Calculated properties

The (001) surface of CrSi (space group P213) (11.4 Å film) was studied in PBE+rVV10L (remark: doubtful), where its density of states within about 0.2 eV of the Fermi level equals 1.028 states/eV per atom.